First-principles data

Compound, Case, Theory, Remark, Result
"regular C-C bond site near the 4H-SiC/SiO2 interface (polar (0001)/(000-1) faces, model 4)", "1.1 Å into the 4H-SiC from interface 1, the Si face, (0001), of 4H-SiC against SiO2, total charge +1, reaction: among the atoms of C-H-C, a step that breaks C-H and forms C-C and O-H", HSE06, one path at one site in one model; the products have a lower arrangement; not checked against measurements, reaction energy (negative = exothermic) 0.13 eV
α-phase Ga2O3 (space group R-3c) with 2.08% of the O atoms replaced by F (1.3×10²¹ cm⁻³), "neutral dopants on a regular lattice, r2SCAN cell of the dopant-free crystal, SOC off", LAK on r²SCAN geometries, not checked against measurements, calculated band gap of the pristine host 3.834 eV